Crystal	Space group	Functional	Energy of mixing from TaRu and NbRu in the P4/mmm structure [meV/atom]
TaNbRu2	P4/mmm	RPA@r2SCAN	-22.32